Calculations on Ti₆TlSnC₂ in Fm3̄m with RPA@r2SCAN yield an energy of mixing from Ti3SnC and Ti3TlC in the Pm-3m structure of -8.221 meV/atom.